First-principles data

Within HSE06 on r²SCAN+rVV10 geometries, perovskite SrZrO3 with 6 Sn for Zr in 8 formula units (one quasi-random cell, stress-free) (remark: not checked against measurements) is found to have a total energy relative to the perovskite end members (0.25 SrZrO₃ + 0.75 SrSnO₃) of -27.4 meV per formula unit.